{"formula": "hexagonal Ti3SiC2 (titanium silicon carbide)", "sg": "No. 194", "case": "one H atom captured by the Ti monovacancy, the lowest of the inequivalent Ti sites", "xc": "r²SCAN+rVV10 on rescaled r²SCAN geometries", "remark": "not checked against measurements; the lone vacancy reconstructs, with one Si atom moved from its own site to a site of Ti", "log10 of the vacancy-to-host-atom ratio at which half of the hydrogen is trapped at 100 °C": -17.7, "log10 of the vacancy-to-host-atom ratio at which half of the hydrogen is trapped at 400 °C": -9.8, "log10 of the vacancy-to-host-atom ratio at which half of the hydrogen is trapped at 800 °C": -6.1}